DFT results

Formula & Space group & Theory & Result \\
\hline
Sr3Al2N4 & Pnna & r2SCAN & hole mass parallel to the c-axis 2.3 mₑ; hole eff. mass (a direction) 4.9 mₑ; b-axis hole effective mass 7.9 mₑ \\
Cu$_2$HgSiSe$_4$ & I$\bar{4}$2m & r2SCAN & m$_h$* (ab plane) 0.78 mₑ; hole mass parallel to the c-axis 0.75 mₑ \\
ZnV2O6 & P-31m & r2SCAN & m$_h$* (ab plane) 2.3 mₑ; hole mass parallel to the c-axis 0.66 mₑ \\
PaTaVO$_6$ & P$\bar{3}$1c & r2SCAN+U & m$_h$* (ab plane) 20 mₑ \\
GaVO$_3$ & P6$_3$/mmc & r2SCAN+U & m$_h$* (ab plane) 3.0 mₑ; hole mass parallel to the c-axis 19 mₑ \\
Yb$_2$Cu$_2$O$_5$ & Pna2$_1$ & r2SCAN & hole mass parallel to the c-axis 5.1 mₑ; hole eff. mass (a direction) 7.3 mₑ; b-axis hole effective mass 7.5 mₑ \\
CmAt$_2$ & R3m & r2SCAN+rVV10 & m$_h$* (ab plane) 0.66 mₑ; hole mass parallel to the c-axis 0.74 mₑ \\
Ba$_5$Nb$_2$O$_9$(O$_2$) & C2/c & r2SCAN & b-axis hole effective mass 2.6 mₑ; hole eff. mass (a direction) 3.0 mₑ \\
C$_8$H$_{14}$INO$_2$Si & P2$_1$ & r2SCAN+rVV10 & b-axis hole effective mass 1.4 mₑ \\
C$_6$H$_{15}$NO$_8$ & P2$_1$ & r2SCAN+rVV10 & b-axis hole effective mass 5.1 mₑ; effective mass of holes at 4° to the c-axis 32 mₑ; hole effective mass at 4 degrees from the direction perpendicular to the bc plane 46 mₑ \\
Rb$_3$Dy$_3$ZrS$_8$ & R$\bar{3}$m & r2SCAN+rVV10 & m$_h$* (ab plane) 0.59 mₑ; hole mass parallel to the c-axis 11 mₑ \\
Ag$_2$PdIrF$_8$ & P$\bar{1}$ & r2SCAN & m$_h$* at 5° from [1$\bar{1}$0] 1.5 mₑ; hole effective mass at 5 degrees from the direction perpendicular to the ab plane 6.9 mₑ \\
K$_2$Co$_2$PdO$_6$ & C2/m & r2SCAN+U & b-axis hole effective mass 3.2 mₑ; hole eff. mass (a direction) 3.2 mₑ; out-of-plane hole effective mass (⊥ ab) 4.7 mₑ \\
Sr2Zn2O2TeS & P3m1 & r2SCAN & m$_h$* (ab plane) 0.42 mₑ \\
AgPuF₆ & R3̄, No. 148 & r2SCAN & m$_h$* (ab plane) 20 mₑ; hole mass parallel to the c-axis 6.9 mₑ \\
C$_6$H$_{14}$N$_8$O$_4$ & P2$_1$/c & r2SCAN+rVV10 & hole mass parallel to the c-axis 3.2 mₑ; b-axis hole effective mass 3.4 mₑ \\